Simulation summary

fluorinated (001) surface of monoclinic HfO2 with a bridging F coverage of 7.6 nm⁻², surface Hf atom (bonded to 4 O and 2 F, and to O of the adsorbate; 1.1 Å below the adsorbate-free surface's top heavy atom; one of 2 alike) beside intact adsorbed Mo(CO)6, 0.95 nm⁻² coverage; r2SCAN ΔSCF on r2SCAN+rVV10 geometries (remark: its lab check passed, but had no case like this; one of several forms of this termination; the surface is metastable, as it has a lower form; its calibration, in a metal, may not carry over; less sure for a transition metal in a compound); Hf 4f7/2 core ionization energy (relative to the vacuum level of the surface with no adsorbate, calibrated using one experimental peak): 22.71 eV